Calculated properties

monoclinic Cd2Sn2Sb3As (space group C2) by r²SCAN => elastic shear modulus 21 GPa, modulus of elasticity in tension 55 GPa